RbAcSeTe [R3m] / HSE03 / theoretical lowest direct bandgap 2.931 eV
Ag2CuGaF6 [C2/m] / PBEsol (remark: doubtful: two programs disagree under PBEsol) / average electron effective mass 0.89 mₑ
Ag2Ga2STe3 [C2] / PBEsol / theoretical lowest direct bandgap 0.385 eV
CdAl4As4S [R3m], +0.5% biaxial strain in the (10-10) plane / r2SCAN / theoretical bandgap energy 1.91 eV
GaAlP2 [R3m] / PBEsol / reciprocal of the direction-averaged inverse hole effective mass 0.288 mₑ / Hill shear modulus 46.84 GPa / Young's modulus E in the Hill approximation 117.1 GPa / second-order elastic constant C11 145.7 GPa / second-order elastic constant C12 46.48 GPa
Zr2Ti2SnSb [I4mm], lattice parameters set to Zr2Ti2BiSb values / HSE12s / DOS within ~0.2 eV of EF 0.648 states/eV per atom
Ag2InGa [P4/mmm], on the lattice of Mg2InGa / r2SCAN (remark: doubtful) / mean Fermi speed 10.57 10⁵ m/s
ScAsO3 [R3m] / PET-MAD-S 1.6 (machine-learned potential) / bulk modulus B 92 GPa
Al5AsSb4 [R3m], at 1.5 GPa / HSE06 / unit-cell parameter a 4.260 Å / unit-cell parameter c 52.23 Å / ρ_calc 4.229 g/cm^3 / nearest-neighbor distance averaged over all atoms 2.584 Å / shortest As–X distance (X in the first shell) 2.454 Å / distance from arsenic to the furthest atom in its first coordination sphere 2.556 Å
Heusler TiCu2Al, uniaxial strain ∥ [110]: +3%, transverse dimensions constant / EAM (force field) / energy relative to the unstrained structure 4.283 meV/atom / uniaxial stress σ (positive in tension) 3.043 GPa
SrOs2O6 [P-31m], +1.5% biaxial strain in the (0001) plane / r2SCAN / theoretical bandgap energy 0.00 eV
CaLaRhNi [Amm2] / HSE06 (remark: doubtful: it includes the strain energy of another functional's geometry) / ΔEf -0.45 eV atom⁻¹
CsKLi2Te2 [P4mm] / PET-OMat-S (machine-learned potential) / min. optical phonon freq. at Γ (imag. as negative) 53.88 cm-1 / directionally averaged lattice thermal conductivity κL at 300 K 0.913 W m-1 K-1 / κph(300 K) perpendicular to the c axis 1.145 W m-1 K-1 / lattice contribution to the c-axis thermal conductivity at 300 K 0.447 W m-1 K-1 / average lattice thermal conductivity of the isotopically pure crystal at 300 K 0.919 W m-1 K-1
CeFeGe3 [I4mm], uniaxial strain ε = -2% along [001] / EV93 (remark: doubtful: the average over energy may be far from the value at the Fermi level itself, and can even change the other way) / DOS within ~0.2 eV of EF 1.046 states/eV per atom
Ta2WSiC4 [P3m1], (0001)-plane biaxial strain: +1.6% / HSE06 / theoretical bandgap energy 0.00 eV
La2Mn2O3S2 [I4/mmm], lattice parameters set to La2Fe2O3S2 values / r2SCAN / min. optical phonon freq. at Γ (imag. as negative) 40.97 cm-1